Calculated properties

PdBiSb (P4/nmm, No. 129) was studied in r2SCAN+rVV10, where its Sb 5s orbital occupancy per atom equals 1.8, its occupied Sb 5s band centre relative to E_F equals -9.29 eV, its Sb 5p orbital occupancy per atom equals 3.2 and its occupied Sb 5p band centre relative to E_F equals -3.55 eV.
Li2SeO4·H2O (P21, No. 4) was studied in DFT (r2SCAN), where its theoretical bandgap equals 5.06 eV.
Within r2SCAN+rVV10, BaCu2InSe4 (I-42m, No. 121) is found to have a Cu–Se nearest-neighbor distance of 2.51 Å, an In–Se nearest-neighbor distance of 2.60 Å and a Ba–Se nearest-neighbor distance of 3.22 Å.
Within DFT (r2SCAN), Y5Au4In (P4/mmm) is found to have an imaginary part of the dielectric constant due to interband transitions at 0.5 eV of 69, an imaginary part of the dielectric constant due to interband transitions at 0.75 eV of 46, an imaginary part of the dielectric constant due to interband transitions at 1 eV of 21, an imaginary part of the dielectric constant due to interband transitions at 1.25 eV of 17, an imaginary part of the dielectric constant due to interband transitions at 1.5 eV of 13 and an imaginary part of the dielectric constant due to interband transitions at 2 eV of 11.
Within DFT (r2SCAN), KPb(CO3)2 (C2/c, No. 15) is found to have a mean Bader basin volume V_Bader of K of 19.2 Å³, a mean Bader basin volume V_Bader of Pb of 19.8 Å³, a mean Bader basin volume V_Bader of C of 3.4 Å³ and a mean Bader basin volume V_Bader of O of 16.3 Å³.
Within DFT (r2SCAN), Sr4BiO(PO4)3 (P21/m) is found to have an electron density-of-states effective mass of 3.0 m_0, an effective conduction band density of states (300 K) of 1.3e+20 cm⁻³, an energy difference between the first and second conduction bands of 0.11 eV, a hole eff. mass of 2.0 m_0, a hole density-of-states effective mass of 3.7 m_0 and a VB effective density of states at room temperature of 1.8e+20 cm⁻³.
Ca2LaPd (Pnma, No. 62) was studied in DFT (r2SCAN), where its La–Pd nearest-neighbor distance equals 2.84 Å and its Ca–Pd nearest-neighbor distance equals 3.03 Å.
W3MoTe2Se6 (P3m1, No. 156) was studied in r2SCAN+rVV10 shifted to the HSE06 gap, where its ordinary-ray index of refraction at a wavelength of 589 nm equals 4.56 and its refractive index along the c axis at 589 nm equals 3.52.
Hf2FeRu (P4/mmm, No. 123) was studied in DFT (r2SCAN), where its reflectivity for light of wavelength 450 nm equals 51 %, its reflectivity for light of wavelength 550 nm equals 48 %, its reflectivity for light of wavelength 633 nm equals 48 % and its reflectivity for light of wavelength 650 nm equals 47 %.
Mg3Mn2Al18 (Fd-3m) was studied in DFT (r2SCAN), where its Mn atomic magnetic moment μ(Mn) equals 2.29 Bohr magnetons.
CdScPuO6 (P-31c) was studied in r2SCAN+U, where its magnetisation μ_0M equals 0.097 T.
Within r2SCAN+rVV10, (NO)(BrF4) (I4cm, No. 108) is found to have an average volume per atom of 14.3 Å³/atom.